{"compound": "trigonal titanium nickel silicide TiNi2Si6", "space_group": "P-3m1", "system": "substitutional Sc impurity at the Ti site, 1-in-4 replacement", "method": "r²SCAN", "lattice parameter along the a axis [Å]": 3.704, "c [Å]": 10.80, "⟨d_NN⟩ (dopant site, 8-fold coordination) [Å]": 2.707, "ΔV_atom/V_atom [%]": 1.260}
{"compound": "Pd2Au7CuSn6", "space_group": "Pm", "system": "Li substituting for Au (site 6 of 7), 1 in 14", "method": "r²SCAN", "lattice parameter along the a axis [Å]": 8.032, "unit cell dimension b [Å]": 4.230, "c [Å]": 9.471, "⟨d_NN⟩ (dopant site, 12-fold coordination) [Å]": 2.891}